Simulation summary

Sr2TiNbO6 in P4/mmm, +0.8% uniaxial strain along [001] | r²SCAN | electronic density of states near the Fermi level (within about 0.2 eV): 0.196 states/eV per atom
L12 NbZn3 in Pm-3m | LDA+SOC | electronic density of states near the Fermi level (within about 0.2 eV): 0.340 states/eV per atom | ⟨v<sub>F</sub>⟩: 5.531 10⁵ m/s
CrZrCN in R3m, under biaxial strain of -1.5% in the (0001) plane, other dimensions fixed | GGA-PBEsol (remark: not the ground state) | electronic density of states near the Fermi level (within about 0.2 eV): 0.630 states/eV per atom | ⟨v<sub>F</sub>⟩: 2.818 10⁵ m/s | DOS spin polarization near E<sub>F</sub>: 51.50 % | largest atomic spin magnetic moment: 2.006 Bohr magnetons | elastic strain energy: 9.148 meV atom⁻¹ | average in-plane stress (tensile positive): -9.179 GPa
Fe2Co3 in I4/mmm | GGA-PBEsol | electronic density of states near the Fermi level (within about 0.2 eV): 0.738 states/eV per atom | DOS spin polarization near E<sub>F</sub>: -60.39 % | largest atomic spin magnetic moment: 2.764 Bohr magnetons